First-principles data

crystal & space group & system & theory & remark & result \\
\hline
HfNi2Sb & P63/mmc & (10-10) surface, 11.0 Å film & DFT (PBE) & - & work function Φ 3.8 eV \\
GeSi4C & P3m1, No. 156 & Sb atom occupying a Ge lattice site (SbGe), 1 in 4 & optB88-vdW & doubtful: it includes the strain energy of another functional's geometry & ΔE_sub 0.7 eV \\
NaLuO2 & I41/amd & - & MACE-MPA-0 (machine-learned potential) & - & average volume per atom 13 A^3/atom \\
L10 PdFe (110) surface & - & 11.5 Å film & DFT (PBE) & - & work function Φ 4.5 eV \\
Ti2AsPCl2 & Pm, No. 6 & freestanding sheet, 2 layers & DFT (LDA) & doubtful & E_vac − E_CBM 4.8 eV \\
Hf3ZrN4 & Imm2 & - & DFT (PBE) & - & density of states N(E) averaged over approximately EF ± 0.4 eV 0.240 states/eV per atom \\
Nb2TiC3 & Immm, No. 71 & - & SevenNet-0 (machine-learned potential) & - & average volume per atom 11 A^3/atom \\
Al3NPAs & P3m1 & (11-20) surface, 3.7 Å film & HSEsol & - & VBM depth below vacuum 6.1 eV \\
TiZrSrBaO6 (100) surface & I-4, No. 82 & 5.7 Å film & rigid-ion Morse (force field) & doubtful & specific surface energy 1.6 J/m^2 \\
rutile-type WO2 (100) surface & - & 12.4 Å film & r2SCAN+rVV10 & doubtful: it includes the strain energy of another functional's geometry & specific surface energy 2.1 J/m^2 \\
Ga4N3As & Cm & - & PET-OMAD-S (machine-learned potential) & - & ΔHf -0.3 eV atom⁻¹ \\
CuSnO2 & P4mm & - & PBE+D3 & - & density of states N(E) averaged over approximately EF ± 0.2 eV 0.412 states/eV per atom; ⟨vF⟩ 3.349 10⁵ m/s \\
ordered AlP0.875As0.125 & Cm, No. 8 & - & DFT (PBE) & - & theoretical maximum gap around the Fermi energy 0.642 eV; theoretical HOMO-LUMO gap 0.642 eV \\
Mo3TiN4 & P-6m2, No. 187 & neutral Mo vacancy (VMo) (site 2 of 2), 32-atom cell & DFT (PBE) & - & density of states N(E) averaged over approximately EF ± 0.4 eV 0.420 states/eV per atom \\
ordered Hf0.5Ti0.5O2 & - & thin (100)-oriented layer, about 12 Å thick (on the ordered crystal's own axes) & HSEsol & - & E_vac − E_CBM 3.1 eV \\
PdPtTe4 & P2_1/c, No. 14 & - & PET-MAD-S 1.6+D3(BJ) (machine-learned potential) & - & VRH shear modulus G 12.80 GPa; modulus of elasticity (Hill average) 36.39 GPa; Voigt-Reuss-Hill Poisson ratio ν_VRH 0.421; polycrystalline longitudinal elastic wave velocity vl 3.198 km s⁻¹; S-wave velocity of the polycrystalline material 1.181 km s⁻¹; elastic-constant Debye temperature TD 137.5 K \\